rupture of the Si–N linkage of Si(OH)3–NH2 (a molecular model of silicon nitride) by H3PO4 and H3O⁺ acting together in water, 3 additional explicit water molecules, 1 M preassociated etchant, associative pathway
functional: LC-ωPBE-D3(BJ)/SMD//B3LYP-D4
remark: this method missed its lab check
relative Gibbs energy of the pre-reactive complex (25 °C, separated reactants as zero): -21.9 kJ/mol
first transition-state free energy referenced to the reactants at infinite separation (silicon–oxygen bond formation, 25 °C): -2.2 kJ/mol
ΔG(separated reactants → intermediate adduct) at 25 °C: -36.0 kJ/mol
Gibbs free energy of TS2 (Si–N bond cleavage with H transfer) relative to the separated reactants at 25 °C: -7.3 kJ/mol
ΔGPC relative to isolated reactants (T = 25 °C): -85.6 kJ/mol

aqueous cleavage of the Al-O bond of [Al(OH)3-OSi(OH)3]⁻ (a cluster model of a silicate of Al) by HF with H3O⁺, explicit solvation by 3 extra waters, 1 molar etchant in preassociated form, bond from metal to entering group formed first
functional: PBE0-D3(BJ)/SMD//B3LYP-D4
remark: this method missed its lab check; includes the metal's uptake of water; the metal may hold too few waters; forms with a further bridge, which can be much lower, were left out
relative Gibbs energy of the pre-reactive complex (25 °C, separated reactants as zero): -41.4 kJ/mol

the aqueous cleavage of the Ge-H bond of Ge(GeH3)3-H (a cluster model of germanium) by HF with H3O⁺, 3 further explicit waters, etchant at 1 mol/L, its parts already together, direct path with no adduct
functional: PBE0-D3(BJ)/SMD//B3LYP-D4
remark: this method missed its lab check
relative Gibbs energy of the pre-reactive complex (25 °C, separated reactants as zero): 22.7 kJ/mol
ΔGTS relative to the free reactants at 25 °C (Ge–F formed, Ge–H broken, 3 H transferred): 131.7 kJ/mol
ΔGPC relative to isolated reactants (T = 25 °C): 20.5 kJ/mol

aqueous F⁻ etching of the Si-N bond in the SiF2-NH segment of the cyclic silicon nitride model cluster SiF2NH(SiH2NH)3, associative pathway, 3 additional explicit waters, etchant concentration 1 mol/L
functional: LC-ωPBE-D3(BJ)/SMD//B3LYP-D4
remark: this method missed its lab check
relative Gibbs energy of the pre-reactive complex (25 °C, separated reactants as zero): 26.3 kJ/mol
relative Gibbs energy of TS1 (Si-O bond forming and H transfer, 25 °C, separated reactants taken as zero): 58.9 kJ/mol
ΔG for forming the first intermediate, an adduct, from the separate reactants at 25 °C: 29.4 kJ/mol
G(TS2) − G(separated reactants) for H transfer at 25 °C: 45.4 kJ/mol
ΔG(separated reactants → adduct Int2) at 25 °C: 15.1 kJ/mol
free energy of adduct intermediate IM3 with respect to the isolated reactants at 25 °C: 14.9 kJ/mol

aqueous oxidation of the Si-H bond of Si(OSiH3)(SiH3)2-H (a cluster model of silicon's native oxide) by peracetic acid with HF, 3 extra explicit H2O, preassociated etchant at 1 mol/L, multistep oxidation
functional: LC-ωPBE-D3(BJ)/SMD//B3LYP-D4
remark: this method missed its lab check
relative Gibbs energy of the pre-reactive complex (25 °C, separated reactants as zero): 26.9 kJ/mol
G_rel of the 1st TS (Si–O formation with 3-fold H transfer, 25 °C, separated reactants as reference): 78.7 kJ/mol
ΔG(separated reactants → intermediate adduct) at 25 °C: 72.6 kJ/mol
G(TS2) − G(separated reactants), H–O forming, Si–H breaking, O–O breaking, 3 H transfers, 25 °C: 119.6 kJ/mol
ΔGPC relative to isolated reactants (T = 25 °C): -429.1 kJ/mol

Si–Si hydrolysis of SiH(OH)2-SiH3 (silicon cluster model, aqueous, H3PO4-assisted), direct mechanism with no adduct intermediate, 3 additional explicit waters, etchant concentration 1 mol/L
functional: ωB97M-V/SMD//B3LYP-D4
remark: this method missed its lab check
relative Gibbs energy of the pre-reactive complex (25 °C, separated reactants as zero): 22.5 kJ/mol
transition-state free energy relative to infinitely separated reactants at 25 °C (Si–O bond forms as Si–Si bond breaks, with 2 H transfers): 102.3 kJ/mol
ΔGPC relative to isolated reactants (T = 25 °C): -95.4 kJ/mol

Ge-Si bond breaking by HF2⁻(aq) in SiGe modeled as a GeH2F-SiH3 cluster, associative pathway, 3 additional explicit waters, etchant concentration 1 mol/L
functional: ωB97M-V/SMD//B3LYP-D4
remark: this method missed its lab check
relative Gibbs energy of the pre-reactive complex (25 °C, separated reactants as zero): 13.1 kJ/mol
ΔG for forming the first intermediate, an adduct, from the separate reactants at 25 °C: 15.1 kJ/mol
ΔG(IM2) relative to isolated reactants (bond cleaved, new group on central atom, T = 25 °C): 148.2 kJ/mol
ΔGPC relative to isolated reactants (T = 25 °C): -19.7 kJ/mol

acid hydrolysis of the B-O bond in B(OH)2-OSi(OH)3 (a borosilicate glass cluster model) with H3O⁺ in aqueous solution, associative pathway, 2 additional explicit waters, etchant concentration 1 mol/L
functional: DLPNO-CCSD(T)/CBS//B3LYP-D4 plus ωB97M-V/SMD solvation
remark: this method missed its lab check; probably too high, as the hydronium must stay beside the bond
relative Gibbs energy of the pre-reactive complex (25 °C, separated reactants as zero): 24.6 kJ/mol
first transition-state free energy referenced to the reactants at infinite separation (boron–oxygen bond formation, 25 °C): 59.2 kJ/mol
ΔG for forming the first intermediate, an adduct, from the separate reactants at 25 °C: 52.1 kJ/mol
ΔG(separated reactants → adduct Int2) at 25 °C: 68.0 kJ/mol
G_rel of the 3rd TS (B–O bond scission with H transfer, T = 25 °C, zero at isolated reactants): 73.2 kJ/mol
ΔGPC relative to isolated reactants (T = 25 °C): 32.9 kJ/mol

HF-mediated Si–O bond scission in the SiO2 model cluster Si(OH)3-OSi(OH)3 in water, 1 extra explicit H2O, 1 M etchant, associative mechanism
functional: DLPNO-CCSD(T)/CBS//B3LYP-D4 plus ωB97M-V/SMD solvation
remark: this method missed its lab check
relative Gibbs energy of the pre-reactive complex (25 °C, separated reactants as zero): 20.5 kJ/mol
relative Gibbs energy of TS1 (Si-F bond forming and H transfer, 25 °C, separated reactants taken as zero): 77.7 kJ/mol
ΔG for forming the first intermediate, an adduct, from the separate reactants at 25 °C: 44.3 kJ/mol
G(TS2) − G(separated reactants) for H transfer at 25 °C: 45.1 kJ/mol
ΔG(separated reactants → adduct Int2) at 25 °C: 25.3 kJ/mol
ΔG(TS3, 2 H transfers) vs. separated reactants at 25 °C: 66.8 kJ/mol

aqueous-phase rupture of the Si–H bond of Si(OH)3-H by the OH⁻ anion, with the N(CH3)4⁺ cation, 3 additional explicit water molecules, 1 M preassociated etchant, associative pathway
functional: LC-ωPBE-D3(BJ)/SMD//B3LYP-D4
remark: this method missed its lab check
relative Gibbs energy of the pre-reactive complex (25 °C, separated reactants as zero): -14.4 kJ/mol
first transition-state free energy referenced to the reactants at infinite separation (silicon–oxygen bond formation, 25 °C): 35.2 kJ/mol
ΔG(separated reactants → intermediate adduct) at 25 °C: 10.5 kJ/mol
ΔG(separated reactants → TS2) for Si–H bond cleavage with transfer of H at 25 °C: 41.1 kJ/mol
ΔGPC relative to isolated reactants (T = 25 °C): -94.0 kJ/mol

aqueous cleavage of the Si-C bond of SiH-CH2 at a corner of the cage Si4(CH2)6, whose other corners bear H (a cluster model of SiC) by acid hydrolysis with H3O⁺, 3 more waters included explicitly, 1 mol dm⁻³ etchant, proceeds dissociatively
functional: r2SCAN-D4/SMD//B3LYP-D4
remark: this method missed its lab check; probably too high, as the hydronium must stay beside the bond
relative Gibbs energy of the pre-reactive complex (25 °C, separated reactants as zero): 34.6 kJ/mol
ΔG(TS1) relative to reactants at infinite separation, 3 H transfers, 25 °C: 157.6 kJ/mol
ΔG(IM1) vs. separated reactants (bond intact, 25 °C): 155.6 kJ/mol
ΔG(separated reactants → intermediate 2) at 25 °C (bond cleavage with no replacement): 171.6 kJ/mol
ΔGPC relative to isolated reactants (T = 25 °C): -33.5 kJ/mol

Ge-Si bond breaking by OH⁻(aq) in SiGe modeled as a Ge(SiH3)(OH)2-SiH3 cluster, associative pathway, 6 additional explicit waters, etchant concentration 1 mol/L
functional: LC-ωPBE-D3(BJ)/SMD//B3LYP-D4
remark: this method missed its lab check
relative Gibbs energy of the pre-reactive complex (25 °C, separated reactants as zero): 3.6 kJ/mol
G_rel of the 1st TS (Ge–O formation with 2-fold H transfer, 25 °C, separated reactants as reference): 30.2 kJ/mol
ΔG for forming the first intermediate, an adduct, from the separate reactants at 25 °C: 23.2 kJ/mol
Gibbs free energy of TS2 (Ge–Si bond cleavage) relative to the separated reactants at 25 °C: 85.4 kJ/mol
ΔG(IM2) relative to isolated reactants (bond cleaved, new group on central atom, T = 25 °C): 75.5 kJ/mol
relative Gibbs energy of the third transition state (hydrogen transfer, 25 °C, separated reactants = 0): 80.2 kJ/mol

the aqueous cleavage of the Sn-O bond of Sn(OH)3-OSn(OH)3 (a cluster model of SnO2) by HF2⁻, 3 further explicit waters, etchant at 1 mol/L, a path on which the metal first binds the new group
functional: PBE0-D3(BJ)/SMD//B3LYP-D4
remark: this method missed its lab check; includes the metal's uptake of water; the metal may hold too few waters; forms with a further bridge, which can be much lower, were left out
relative Gibbs energy of the pre-reactive complex (25 °C, separated reactants as zero): -73.6 kJ/mol
relative Gibbs energy of TS1 (Sn-F bond forming and H transfer, 25 °C, separated reactants taken as zero): -54.1 kJ/mol
relative free energy ΔG of IM1 at 25 °C (bond still intact, new ligand other than water at the metal centre, separated reactants taken as zero): -96.0 kJ/mol
ΔG‡(TS2) with respect to the separated reactants for Sn–F bond formation at 25 °C: -66.3 kJ/mol
ΔG of the second intermediate vs. separated reactants (bond intact, new ligand other than H2O on the metal, 25 °C): -130.3 kJ/mol
Gibbs energy ΔG of the Sn–O bond-breaking transition state TS3 at 25 °C referenced to infinitely separated reactants: -79.3 kJ/mol

aqueous reaction Si(OH)3-NHSi(OH)3 + H2PO4⁻ (Si–N scission, SiN_x cluster model), associative pathway, 3 additional explicit waters, etchant concentration 1 mol/L
functional: PBE0-D3(BJ)/SMD//B3LYP-D4
remark: this method missed its lab check
relative Gibbs energy of the pre-reactive complex (25 °C, separated reactants as zero): -19.2 kJ/mol
first transition-state free energy referenced to the reactants at infinite separation (silicon–oxygen bond formation, 25 °C): 41.7 kJ/mol
ΔG(separated reactants → intermediate adduct) at 25 °C: -3.8 kJ/mol
Gibbs free energy of TS2 (Si–N bond cleavage) relative to the separated reactants at 25 °C: 4.8 kJ/mol
ΔGPC relative to isolated reactants (T = 25 °C): -51.8 kJ/mol

GeH2(OH)-GeH3 + HF + H3O⁺ in water, Ge-Ge bond cleavage (cluster model of germanium), direct mechanism with no adduct intermediate, 3 additional explicit waters, preformed etchant complex at 1 mol/L
functional: r2SCAN-D4/SMD//B3LYP-D4
remark: this method missed its lab check
relative Gibbs energy of the pre-reactive complex (25 °C, separated reactants as zero): 16.9 kJ/mol
transition-state free energy relative to infinitely separated reactants at 25 °C (Ge–F bond forms as Ge–Ge bond breaks, with 3 H transfers): 148.8 kJ/mol
ΔGPC relative to isolated reactants (T = 25 °C): 3.5 kJ/mol

HF-mediated Si–O bond scission in the SiO2 model cluster SiF3-OSi(OH)3 in water, associative pathway, 2 additional explicit waters, etchant concentration 1 mol/L
functional: PBE0-D3(BJ)/SMD//B3LYP-D4
remark: this method missed its lab check
relative Gibbs energy of the pre-reactive complex (25 °C, separated reactants as zero): 16.5 kJ/mol
relative Gibbs energy of TS1 (Si-F bond forming and H transfer, 25 °C, separated reactants taken as zero): 33.0 kJ/mol
ΔG for forming the first intermediate, an adduct, from the separate reactants at 25 °C: 3.7 kJ/mol
ΔG(TS2, Si–O formation + H transfer) vs. separated reactants at 25 °C: 46.9 kJ/mol
ΔG(separated reactants → adduct Int2) at 25 °C: 18.6 kJ/mol
G_rel of the 3rd TS (Si–O bond scission with H transfer, T = 25 °C, zero at isolated reactants): 31.3 kJ/mol

NH4⁺-assisted Si–N cleavage by aqueous HF2⁻ in the Si(CH3)3-NHSiH3 model of SiCN, direct mechanism with no adduct intermediate, 3 additional explicit waters, preformed etchant complex at 1 mol/L
functional: r2SCAN-D4/SMD//B3LYP-D4
remark: this method missed its lab check
relative Gibbs energy of the pre-reactive complex (25 °C, separated reactants as zero): 22.8 kJ/mol
activation free energy with respect to the isolated reactants at 25 °C (Si–F formation with Si–N scission): 62.3 kJ/mol
ΔGPC relative to isolated reactants (T = 25 °C): -11.8 kJ/mol

the aqueous cleavage of the Si-O bond of Si(OH)3-OH by water, 2 further explicit waters, in pure water, associative path
functional: ωB97M-V/C-PCM//B3LYP-D4
remark: this method missed its lab check
relative Gibbs energy of the pre-reactive complex (25 °C, separated reactants as zero): 10.8 kJ/mol
ΔG(separated reactants → intermediate adduct) at 25 °C: 105.4 kJ/mol
ΔGPC relative to isolated reactants (T = 25 °C): 10.8 kJ/mol

Si-O bond breaking by OH⁻(aq) in SiO2 modeled as a SiF3-OSi(OH)3 cluster, associative pathway, 2 additional explicit waters, etchant concentration 1 mol/L
functional: LC-ωPBE-D3(BJ)/SMD//B3LYP-D4
remark: this method missed its lab check
relative Gibbs energy of the pre-reactive complex (25 °C, separated reactants as zero): -29.8 kJ/mol
relative Gibbs energy of TS1 (Si-O bond forming and H transfer, 25 °C, separated reactants taken as zero): -16.5 kJ/mol
ΔG for forming the first intermediate, an adduct, from the separate reactants at 25 °C: -96.3 kJ/mol
ΔG(separated reactants → adduct Int2) at 25 °C: -59.8 kJ/mol
Gibbs energy ΔG at 25 °C of the third TS referenced to the separated reactants (Si–O bond rupture accompanied by 2 hydrogen transfers): -26.7 kJ/mol
ΔGPC relative to isolated reactants (T = 25 °C): -89.9 kJ/mol

the aqueous oxidation of the Si-Sb bond of SiH2(OH)-SbH2 (a cluster model of antimony-doped silicon) by H2O2 with F⁻, 3 further explicit waters, etchant at 1 mol/L, its parts already together, multistep oxidation
functional: r2SCAN-D4/SMD//B3LYP-D4
remark: this method missed its lab check; a structure keeps a stray imaginary mode
relative Gibbs energy of the pre-reactive complex (25 °C, separated reactants as zero): 4.2 kJ/mol

aqueous cleavage of the Si-O bond in Si(OH)2F-OH by H2O with help from H3PO4, associative pathway, 3 additional explicit waters, etchant concentration 1 mol/L
functional: ωB97M-V/SMD//B3LYP-D4
remark: this method missed its lab check
relative Gibbs energy of the pre-reactive complex (25 °C, separated reactants as zero): 17.5 kJ/mol
first transition-state free energy referenced to the reactants at infinite separation (silicon–oxygen bond formation, 25 °C): 35.1 kJ/mol
ΔG for forming the first intermediate, an adduct, from the separate reactants at 25 °C: 32.7 kJ/mol
ΔG(separated reactants → adduct Int2) at 25 °C: 52.1 kJ/mol
relative Gibbs energy of the third transition state (hydrogen transfer, 25 °C, separated reactants = 0): 55.9 kJ/mol
free energy of adduct intermediate IM3 with respect to the isolated reactants at 25 °C: 34.7 kJ/mol

H2SO4-mediated Mo–O bond scission in the MoO3 model cluster MoO2(OH)-OMoO2OH in water, explicit solvation by 3 extra waters, 1 molar etchant in preassociated form, bond from metal to entering group formed first
functional: r2SCAN-D4/SMD//B3LYP-D4
remark: this method missed its lab check; includes the metal's uptake of water; the metal may hold too few waters; forms with a further bridge, which can be much lower, were left out
relative Gibbs energy of the pre-reactive complex (25 °C, separated reactants as zero): -3.9 kJ/mol
first transition-state free energy referenced to the reactants at infinite separation (molybdenum–oxygen bond formation, 25 °C): 17.1 kJ/mol
relative free energy ΔG of IM1 at 25 °C (bond still intact, new ligand other than water at the metal centre, separated reactants taken as zero): -2.9 kJ/mol
G(TS2) − G(separated reactants) for H transfer at 25 °C: 17.7 kJ/mol
ΔG of the second intermediate vs. separated reactants (bond intact, new ligand other than H2O on the metal, 25 °C): 15.8 kJ/mol
Gibbs energy ΔG of the Mo–O bond-breaking transition state TS3 at 25 °C referenced to infinitely separated reactants: 37.1 kJ/mol

aqueous oxidation of the Si-P bond of Si(OH)3-PH2 (a cluster model of phosphorus-doped silicon) by peracetic acid, stepwise oxidative pathway, 1 M etchant, 3 added explicit waters
functional: PBE0-D3(BJ)/SMD//B3LYP-D4
remark: this method missed its lab check
relative Gibbs energy of the pre-reactive complex (25 °C, separated reactants as zero): 16.5 kJ/mol
Gibbs energy of the first transition state relative to the separated reactants (P-O forms, O-O breaks and H transfer, 25 °C): 67.9 kJ/mol
Gibbs energy of the first intermediate relative to the separated reactants (with the bond whole after the oxidant has split, 25 °C): -318.3 kJ/mol
ΔG‡(TS2) with respect to the separated reactants for Si–O bond formation at 25 °C: -283.0 kJ/mol
Gibbs energy of the second intermediate relative to the separated reactants (adduct after the oxidant has split, 25 °C): -300.1 kJ/mol
ΔGPC relative to isolated reactants (T = 25 °C): -401.3 kJ/mol

the aqueous cleavage of the Ge-O bond of Ge(OH)3-OGe(OH)3 (a cluster model of GeO2) by HF2⁻ with NH4⁺, 3 further explicit waters, etchant at 1 mol/L, its parts already together, associative path
functional: ωB97M-V/SMD//B3LYP-D4
remark: this method missed its lab check
relative Gibbs energy of the pre-reactive complex (25 °C, separated reactants as zero): 2.9 kJ/mol

cleavage of the GeH-Ge back bond (the Ge-Ge bond) by aqueous OH⁻ at a corner of a ten-atom Ge cluster capped with H, representing a Ge(111) face, direct mechanism with no adduct intermediate, 3 additional explicit waters, etchant concentration 1 mol/L
functional: PBE0-D3(BJ)/SMD//B3LYP-D4
remark: this method missed its lab check
relative Gibbs energy of the pre-reactive complex (25 °C, separated reactants as zero): 24.5 kJ/mol
Gibbs free energy change from the separated reactants to the bond-cleaved intermediate bearing a new group on the central atom at 25 °C: 91.1 kJ/mol
G(TS2) − G(separated reactants) for H transfer at 25 °C: 123.4 kJ/mol
ΔGPC relative to isolated reactants (T = 25 °C): 61.1 kJ/mol

Ge–O bond cleavage in Ge(OH)3-OSiH3 (a cluster model of SiGe oxide) by aqueous OH⁻, no extra explicit waters, [etchant] = 1 mol/L, by an associative mechanism
functional: DLPNO-CCSD(T)/CBS//B3LYP-D4 plus ωB97M-V/SMD solvation
remark: this method missed its lab check; with so few waters the separated reactants lie too high, so the etchant seems too reactive
relative Gibbs energy of the pre-reactive complex (25 °C, separated reactants as zero): -57.6 kJ/mol
relative Gibbs energy of TS1 (Ge-O bond forming and H transfer, 25 °C, separated reactants taken as zero): -7.5 kJ/mol
ΔG(separated reactants → intermediate adduct) at 25 °C: -67.0 kJ/mol
Gibbs free energy of TS2 (Ge–O bond cleavage) relative to the separated reactants at 25 °C: -36.6 kJ/mol
ΔGPC relative to isolated reactants (T = 25 °C): -50.5 kJ/mol

Sn-O bond breaking by HF2⁻(aq) in SnO2 modeled as a SnF3-OSn(OH)3 cluster, 3 extra explicit H2O, [etchant] = 1 M, incoming ligand coordinates to the metal first
functional: PBE0-D3(BJ)/SMD//B3LYP-D4
remark: this method missed its lab check; includes the metal's uptake of water; the metal may hold too few waters; forms with a further bridge, which can be much lower, were left out
relative Gibbs energy of the pre-reactive complex (25 °C, separated reactants as zero): -153.2 kJ/mol
relative Gibbs energy of TS1 (Sn-F bond forming and H transfer, 25 °C, separated reactants taken as zero): -103.3 kJ/mol
relative free energy ΔG of IM1 at 25 °C (bond still intact, new ligand other than water at the metal centre, separated reactants taken as zero): -182.4 kJ/mol
Gibbs energy of the second transition state relative to the separated reactants (Sn-F forms, Sn-O breaks and H transfer, 25 °C): -101.8 kJ/mol
ΔG of the second intermediate vs. separated reactants (bond intact, new ligand other than H2O on the metal, 25 °C): -195.1 kJ/mol
Gibbs energy ΔG of the Sn–O bond-breaking transition state TS3 at 25 °C referenced to infinitely separated reactants: -108.5 kJ/mol

aqueous cleavage of the Ti-N bond of Ti(OOH)(OH)2-NHTi(OH)3 (a cluster model of titanium nitride in peroxide) by H3PO4, 3 extra explicit H2O, [etchant] = 1 M, incoming ligand coordinates to the metal first
functional: ωB97M-V/SMD//B3LYP-D4
remark: this method missed its lab check; includes the metal's uptake of water; the metal may hold too few waters; forms with a further bridge, which can be much lower, were left out
relative Gibbs energy of the pre-reactive complex (25 °C, separated reactants as zero): -45.3 kJ/mol
first transition-state free energy referenced to the reactants at infinite separation (titanium–oxygen bond formation, 25 °C): -15.5 kJ/mol
relative Gibbs energy ΔG of the intermediate (bond uncleaved, incoming non-water group bound to the metal, 25 °C, separated reactants as zero): -49.8 kJ/mol
Gibbs free energy of TS2 (Ti–N bond cleavage with H transfer) relative to the separated reactants at 25 °C: -18.6 kJ/mol
ΔGPC relative to isolated reactants (T = 25 °C): -133.3 kJ/mol

Sn-O bond breaking by OH⁻(aq) in SnO modeled as a Sn(OH)-OSnOH cluster, 3 extra explicit H2O, [etchant] = 1 M, hydrolysis pathway
functional: LC-ωPBE-D3(BJ)/SMD//B3LYP-D4
remark: this method missed its lab check; includes the metal's uptake of water; the metal may hold too few waters; forms with a further bridge, which can be much lower, were left out
relative Gibbs energy of the pre-reactive complex (25 °C, separated reactants as zero): -97.7 kJ/mol
ΔGPC relative to isolated reactants (T = 25 °C): -79.0 kJ/mol

aqueous cleavage of the Si-Ge bond of SiH2-Ge on an edge of a ten-atom cage cut from silicon and capped with H, as on a (100) face, with Si elsewhere (a cluster model of SiGe) by water, direct pathway with no adduct intermediate, in pure water, 3 extra water molecules treated explicitly
functional: ωB97M-V/C-PCM//B3LYP-D4
remark: this method missed its lab check
relative Gibbs energy of the pre-reactive complex (25 °C, separated reactants as zero): 29.6 kJ/mol
Gibbs energy of the first transition state relative to the separated reactants (Si-O forms, Si-Ge breaks and 2 H transfers, 25 °C): 111.5 kJ/mol
Gibbs free energy change from the separated reactants to the bond-cleaved intermediate bearing a new group on the central atom at 25 °C: 99.6 kJ/mol
Gibbs free energy of TS2 (2 H transfers) relative to the separated reactants at 25 °C: 109.1 kJ/mol
ΔGPC relative to isolated reactants (T = 25 °C): -4.7 kJ/mol

aqueous cleavage of the Si-H bond of SiH(CH3)2-H (a cluster model of hydrogen-rich SiC or SiCO) by water, direct pathway with no adduct intermediate, in pure water, 3 extra water molecules treated explicitly
functional: r2SCAN-D4/SMD//B3LYP-D4
remark: this method missed its lab check
relative Gibbs energy of the pre-reactive complex (25 °C, separated reactants as zero): 20.8 kJ/mol
ΔGTS relative to the free reactants at 25 °C (Si–O formed, Si–H broken, 4 H transferred): 129.5 kJ/mol
ΔGPC relative to isolated reactants (T = 25 °C): -59.8 kJ/mol

aqueous Al–N oxidation reaction between H2O2 and the AlCl2(H2O)–NH2 molecular cluster model of AlN, stepwise oxidative pathway, 1 M etchant, 3 added explicit waters
functional: r2SCAN-D4/SMD//B3LYP-D4
remark: this method missed its lab check; includes the metal's uptake of water; the metal may hold too few waters
relative Gibbs energy of the pre-reactive complex (25 °C, separated reactants as zero): -6.9 kJ/mol
relative Gibbs energy of TS1 (Al-O bond forming and H transfer, 25 °C, separated reactants taken as zero): 39.8 kJ/mol
relative Gibbs energy ΔG of the intermediate (bond uncleaved, incoming non-water group bound to the metal, 25 °C, separated reactants as zero): -4.4 kJ/mol
ΔG of the second saddle point relative to separated reactants, N-O bond formation, Al-N and O-O bond rupture, 2 H transfers, 25 °C: 109.9 kJ/mol
ΔGPC relative to isolated reactants (T = 25 °C): -103.5 kJ/mol